Computed values

| formula | symmetry | theory | result |
|---|---|---|---|
| La5YO9 | P3m1 | DFT (PBE) | lattice parameter a 3.902 Å; c-axis length 18.41 Å |
| Hf2SnSiO8 | I-4m2 | DFT-LDA | lattice parameter a 6.631 Å; c-axis length 6.323 Å; D_calc 7.547 g cm⁻³; mean distance to the closest neighbouring atom 1.828 Å; mean Sn–neighbor distance (4 nearest neighbors) 1.903 Å |